At the harmonic transition-state theory on RPBE//rev-vdW-DF2 level, the reaction CH3C(CH3)CHC(CH3)CH3* → Hdmpd* + H* on Ru(0001) (Hdmpd: 2,4-dimethyl-1,3-pentadiene) shows a lg(k$_{fwd}$/s⁻¹) at 200 °C of 8.8, a lg(k$_{fwd}$/s⁻¹) at 300 °C of 9.5, a lg(k$_{fwd}$/s⁻¹) at 400 °C of 10.0 and a log₁₀(k_−1/s⁻¹), reverse step, per site with θ = 1 for each reacting adsorbate, T = 300 °C of 5.4.